Computed values

crystal, symmetry, system, functional, result
KDyS2, R-3m, -, r2SCAN+rVV10, per-axis rms displacement of K atoms from equilibrium at 0 K 0.059 angstrom; per-axis rms displacement of Dy atoms from equilibrium at 0 K 0.034 angstrom; per-axis rms displacement of S atoms from equilibrium at 0 K 0.051 angstrom
AsSe2, C2, holes, HSE06 + spin-orbit coupling, "Seebeck coefficient (1e+18 cm⁻³ doping, 300 K) 524 uV/K; Seebeck coefficient (1e+19 cm⁻³ doping, 300 K) 327 uV/K; Seebeck coefficient (1e+20 cm⁻³ doping, 300 K) 143 uV/K; Seebeck coefficient (1e+21 cm⁻³ doping, 300 K) 41 uV/K"
CaCu2O4, I41/a, -, r2SCAN meta-GGA, maximum phonon wavenumber 691 cm^-1; highest Γ-point LO phonon wavenumber 691 cm^-1; first moment of the normalized phonon density of states 375 cm^-1; Debye characteristic temperature from the first moment of the phonon spectrum 719 K; largest phonon DOS gap 54 cm^-1; ZPVE 69.7 meV per atom
AgBiZrS4, Imma, -, HSE06 + spin-orbit coupling, electrical conductivity per relaxation time σ/τ of the undoped material at 900 K 0.0021 ×10¹⁸ per Ω m s
CsSc5S8, C2/m, -, r2SCAN meta-GGA, "root-mean-square displacement of sulfur atoms along a at 298 K 0.090 angstrom; RMS atomic displacement (S, b axis, 298 K) 0.086 angstrom; root-mean-square displacement of sulfur along the c axis at 298 K 0.094 angstrom"
Ba2SnS3F2, Pnma, -, r2SCAN meta-GGA, hull distance 0.0 meV per atom; cohesive energy 4.70 eV per atom; mass density 4.56 g/cm^3; formation energy E_f calculated with spin–orbit coupling (SOC) -2.456 eV per atom
Co2P2O7, P21/c, at 300 K, r2SCAN+U, upper cut-off frequency enclosing 50% of the integrated spectral thermal conductivity κ(ω) 70 cm^-1; upper cut-off frequency enclosing 90% of the integrated spectral thermal conductivity κ(ω) 269 cm^-1
germanium(II) oxide (GeO), Pca2_1, holes, r2SCAN + spin-orbit coupling, maximum PF/τ at 300 K 5.2 ×10¹⁰ W/(m K² s); maximum PF/τ at 600 K 14 ×10¹⁰ W/(m K² s); maximum PF/τ at 900 K 24 ×10¹⁰ W/(m K² s)
AuO, C2/c, at 600 K, r2SCAN meta-GGA, upper cut-off frequency enclosing 50% of the integrated spectral thermal conductivity κ(ω) 66 cm^-1; upper cut-off frequency enclosing 90% of the integrated spectral thermal conductivity κ(ω) 169 cm^-1
cesium silver indium chloride double perovskite, -, electrons, HSE06 + spin-orbit coupling, maximum PF/τ at 300 K 2.3 ×10¹⁰ W/(m K² s); maximum PF/τ at 600 K 6.3 ×10¹⁰ W/(m K² s); maximum PF/τ at 900 K 11 ×10¹⁰ W/(m K² s)
Nowotny–Juza lithium zinc nitride, -, -, HSE06 hybrid DFT, electronic part of the relative permittivity (εel) 5.69; optical refractive index 2.39; birefringence δ 0.000; sub-gap reflectivity R 0.168; electronic polarizability αe 4.19 Å³ per formula unit
Nb2Co2AlSb, I-42d, -, r2SCAN meta-GGA, mean onsite force constant of the niobium atoms 226 N/m; mean onsite force constant of the cobalt atoms 205 N/m; mean onsite force constant of the aluminum atoms 156 N/m; mean onsite force constant of the antimony atoms 230 N/m